Simulation summary

nickel zinc antimonide (Ni9ZnSb2) (space group P4/mmm), point defect Sn_Zn, 1/4 substitution; DFT-r2SCAN (remark: doubtful); net spin moment of the cell 1.828 μB
α-Li3N, point defect S_N, 1/8 substitution; BLYP+D3(BJ) (remark: doubtful: the moment doesn't fit the electron count, so bands are partly filled on this k-mesh); net spin moment of the cell 0.630 μB; largest spin moment on one atom 0.047 μB